AgCuGa2O4 (P-6m2), (11-20) surface by r²SCAN → surface energy per unit area 1.14 J m⁻²
Fe₅Sn₃ (P6₃/mcm, hexagonal) by r²SCAN → magnetic moment per atom 1.06 μB per atom
AlMo₃Si₂ON₈H₃ (Cm, monoclinic) by r²SCAN+D4 → crystal density 4.75 g/cm3, E_hull (compound itself excluded from the hull) 48 meV per atom
Mg₆Zn₅In₂Sb₂O₁₈F₂ (I-4, tetragonal) by HSE06 → calculated E_gap 3.14 eV